DFT results

formula, symmetry, functional, formation energy [eV/atom]
Ta6RuCo, Pm-3, optPBE-vdW, -0.16